{"formula": "Ga1 Mo1 Nb1 Sc1", "sg": "P4mm, no. 99", "case": "+1% biaxial strain in the (110) plane, other dimensions held", "xc": "DFT-PBEsol", "lowest optical-branch frequency at the BZ center (negative for an imaginary mode) [cm^-1]": 117.3}
{"formula": "Al1 As1 Ge1 Se1", "sg": "P3m1, no. 156", "xc": "optB88-vdW", "lowest optical-branch frequency at the BZ center (negative for an imaginary mode) [cm^-1]": 59.43}
{"formula": "Ag2 Cd1 S4 Sn1", "sg": "Pm, no. 6", "case": "+4.5% uniaxial strain along [100]", "xc": "PET-OMat-S (machine-learned potential)", "lowest optical-branch frequency at the BZ center (negative for an imaginary mode) [cm^-1]": 27.71}
{"formula": "Cu1 Ge1 Lu1", "sg": "P6₃/mmc, no. 194", "case": "on the lattice of LuCuSi", "xc": "DFT-HSE06", "lowest optical-branch frequency at the BZ center (negative for an imaginary mode) [cm^-1]": -69.63}
{"formula": "PdIn", "sg": "Pm-3m", "case": "+1.5% uniaxial strain along [111]", "xc": "SOGGA", "lowest optical-branch frequency at the BZ center (negative for an imaginary mode) [cm^-1]": 138.4}
{"formula": "Ag3 In1 Sr2", "sg": "Cm, no. 8", "case": "at 2 GPa", "xc": "DFT-r2SCAN", "lowest optical-branch frequency at the BZ center (negative for an imaginary mode) [cm^-1]": 63.58}
{"formula": "MgS (magnesium monosulfide)", "sg": "R3m, no. 160", "case": "on the lattice of MgSe", "xc": "DFT-PBEsol", "remark": "doubtful: two programs disagree under PBEsol", "lowest optical-branch frequency at the BZ center (negative for an imaginary mode) [cm^-1]": 84.10}
{"formula": "ZnMg", "sg": "R-3m", "xc": "DFT-HSE06", "lowest optical-branch frequency at the BZ center (negative for an imaginary mode) [cm^-1]": 65.61}
{"formula": "Nb1 Pd3 Ta1", "sg": "Cmcm, no. 63", "xc": "DFT-PBEsol", "lowest optical-branch frequency at the BZ center (negative for an imaginary mode) [cm^-1]": 85.12}
{"formula": "Ta3Pd2", "sg": "I4/mmm", "case": "-1% biaxial strain in the (001) plane", "xc": "SevenNet-0 (machine-learned potential)", "lowest optical-branch frequency at the BZ center (negative for an imaginary mode) [cm^-1]": 75.71}
{"formula": "MgCN₂ (magnesium carbodiimide)", "sg": "I4̄m2, no. 119", "xc": "DFT (LDA)", "lowest optical-branch frequency at the BZ center (negative for an imaginary mode) [cm^-1]": 167.4, "orientationally averaged electronic relative permittivity ε_r,∞": 2.894, "polarization-averaged long-wavelength refractive index": 1.701, "birefringence (n_e − n_o)": 0.457}
{"formula": "S3 Se2 Sn5", "sg": "R3̄m, no. 166", "xc": "DFT-r2SCAN", "lowest optical-branch frequency at the BZ center (negative for an imaginary mode) [cm^-1]": -69.40}
{"formula": "SnS₂ (stannic sulfide)", "sg": "R3̄m, no. 166", "case": "-1.6% biaxial strain in the (0001) plane", "xc": "rVV10", "lowest optical-branch frequency at the BZ center (negative for an imaginary mode) [cm^-1]": 23.89}
{"formula": "Ge7 S1 Te6", "sg": "R3̄m, no. 166", "xc": "DFT-PBEsol", "lowest optical-branch frequency at the BZ center (negative for an imaginary mode) [cm^-1]": -96.05}
{"formula": "C1 Si2 Sn3", "sg": "Imm2, no. 44", "xc": "DFT-PBEsol", "lowest optical-branch frequency at the BZ center (negative for an imaginary mode) [cm^-1]": 18.09}
{"formula": "Al5 As3 P2", "sg": "Cm, no. 8", "case": "at 6 GPa", "xc": "DFT-HSE06", "lowest optical-branch frequency at the BZ center (negative for an imaginary mode) [cm^-1]": 85.77}
{"formula": "As1 Ga4 In2 N1 P4", "sg": "P1, no. 1", "case": "+1% biaxial strain in the (100) plane, other dimensions held", "xc": "PET-OMAD-S+D3(BJ) (machine-learned potential)", "lowest optical-branch frequency at the BZ center (negative for an imaginary mode) [cm^-1]": 61.55}
{"formula": "Ba2LaFeO6", "sg": "Fm-3m", "xc": "DFT-HSE06", "remark": "not the ground state", "lowest optical-branch frequency at the BZ center (negative for an imaginary mode) [cm^-1]": 44.30}
{"formula": "Sr3Ag2Mg2P4", "sg": "P-3m1", "case": "-1% biaxial strain in the (10-10) plane", "xc": "PET-OMAD-S (machine-learned potential)", "lowest optical-branch frequency at the BZ center (negative for an imaginary mode) [cm^-1]": 57.52}
{"formula": "KCdSb", "sg": "P63/mmc", "xc": "PET-OMAD-S+D3(BJ) (machine-learned potential)", "lowest optical-branch frequency at the BZ center (negative for an imaginary mode) [cm^-1]": -25.29}
{"formula": "B1 Cl1", "sg": "P4₂/nmc, no. 137", "case": "at 1 GPa", "xc": "rVV10", "lowest optical-branch frequency at the BZ center (negative for an imaginary mode) [cm^-1]": 27.54}
{"formula": "B2 O6 Sr1 Y1", "sg": "R3̄, no. 148", "xc": "MACE-MPA-0 (machine-learned potential)", "lowest optical-branch frequency at the BZ center (negative for an imaginary mode) [cm^-1]": 78.17}
{"formula": "Cd4 Hg1 Se1 Te4", "sg": "I4̄, no. 82", "xc": "Stillinger-Weber (force field)", "lowest optical-branch frequency at the BZ center (negative for an imaginary mode) [cm^-1]": 66.13}
{"formula": "Au1 Sn2", "sg": "R3̄m, no. 166", "case": "+0.75% shear strain between [11-20] and [0001]", "xc": "DFT-HSE06", "lowest optical-branch frequency at the BZ center (negative for an imaginary mode) [cm^-1]": 101.5}
{"formula": "F6 Ga1 Rb1 Sn1", "sg": "P1, no. 1", "xc": "DFT-r2SCAN", "remark": "doubtful", "lowest optical-branch frequency at the BZ center (negative for an imaginary mode) [cm^-1]": 28.19, "orientationally averaged electronic relative permittivity ε_r,∞": 2.440, "polarization-averaged long-wavelength refractive index": 1.562}
{"formula": "F4 Sb1 Tl1", "sg": "C2, no. 5", "case": "+2% biaxial strain in the (001) plane, other dimensions held", "xc": "MACE-MPA-0 (machine-learned potential)", "lowest optical-branch frequency at the BZ center (negative for an imaginary mode) [cm^-1]": 32.51}
{"formula": "LaLuS2", "sg": "R-3m", "xc": "DFT-PBEsol", "lowest optical-branch frequency at the BZ center (negative for an imaginary mode) [cm^-1]": 99.33, "phonon resistivity ρ_ph perpendicular to c at T = 300 K [uOhm cm]": 14.38, "ρ_c (phonon-limited, 300 K) [uOhm cm]": 15.08, "dimensionless electron–phonon coupling λ_el-ph": 0.327, "mean free path of electrons at 300 K [nm]": 9.355}
{"formula": "Zn2GeSiSb4", "sg": "I-4", "xc": "DFT-PBEsol", "lowest optical-branch frequency at the BZ center (negative for an imaginary mode) [cm^-1]": 49.87, "mean κ_lat (T = 300 K) [W m-1 K-1]": 14.39, "300 K lattice thermal conductivity (LTC) transverse to the c axis [W m-1 K-1]": 14.52, "κ_L,c(300 K) [W m-1 K-1]": 14.12, "average lattice thermal conductivity of the isotopically pure crystal at 300 K [W m-1 K-1]": 14.72}
{"formula": "Al2 Ru1", "sg": "I4/mmm, no. 139", "xc": "PET-OMAD-S (machine-learned potential)", "lowest optical-branch frequency at the BZ center (negative for an imaginary mode) [cm^-1]": 235.5}
{"formula": "Co2 Si3 W1", "sg": "P4̄m2, no. 115", "xc": "DFT-HSE06", "lowest optical-branch frequency at the BZ center (negative for an imaginary mode) [cm^-1]": 192.4}
{"formula": "famatinite Cu₃SbS₄", "sg": "I4̄2m, no. 121", "case": "+2% uniaxial strain along [100]", "xc": "DFT-r2SCAN", "lowest optical-branch frequency at the BZ center (negative for an imaginary mode) [cm^-1]": 71.49}
{"formula": "K2 Na2 O4 Pb1", "sg": "C2/m, no. 12", "xc": "DFT-PBEsol", "lowest optical-branch frequency at the BZ center (negative for an imaginary mode) [cm^-1]": 93.10}